When orthorhombic Hf1 O5 W1 (Pmn21, No. 31) (16 GPa) is calculated with DFT (PBE), the calculated band gap is 0.7 eV.

We ran revPBE on a two-dimensional structure of Ge1 S4 Sn1 (at the lattice parameters of SnGeSe4) and found that its ionization energy is 6.8 eV.

When orthorhombic Pb1 S1 Sn1 Te1 (Pmm2, No. 25) is calculated with MACE-MPA-0 (machine-learned potential), the volume is 32 Å³ per atom.

When Fe2H3P3O9 (P63/m) is calculated with DFT (PBE) (remark: not the ground state; doubtful), the hole mass (harmonic mean over directions) is 4.604 m_e.

We ran DFT (LDA) on hexagonal Cu1 Ge1 N4 Sc2 (P-6m2, No. 187) and found that its density of states within about 0.2 eV of the Fermi level is 0.442 states/eV per atom.

We ran PET-MAD-S 1.6+D3(BJ) (machine-learned potential) on orthorhombic Ge1 Sc2 Se2 Te2 (Imm2, No. 44) (-2% (001) biaxial strain) and found that its energy relative to the unstrained cell is 9.958 meV/atom and its mean in-plane stress, positive in tension is -3.177 GPa.

We ran MACE-MPA-0 (machine-learned potential) on monoclinic Cd1 Mn2 Te4 Zn1 (Cm, No. 8) (+2% (001) biaxial strain) and found that its volume is 34 Å³ per atom.

We ran GFN1-xTB (tight binding) on 4H-Ge (P63/mmc) (+2.25% biaxial strain in the (0001) plane, other dimensions held) and found that its energy relative to the unstrained cell is 11.95 meV/atom and its mean in-plane stress, positive in tension is 3.262 GPa.